Calculations on PbSnSSe (Cm) with r2SCAN+rVV10 yield an electron effective mass of 0.24 m_e.
With r2SCAN, we obtain for SnSe2 (tin(IV) selenide) (I-42d) an electron effective mass of 0.26 m_e. Experimentally, SnSe2 (trigonal, P-3m1) has an electron mass of 2.9 m_e (density-of-states).